Q: What does r2SCAN give for a neutral Te-on-Ni antisite in NiTeO4 (P-1) (36-atom cell)?
A: The mean outward shift of the defect site's first shell of neighbours is 0.071 Å and the largest shift of a host atom is 0.176 Å.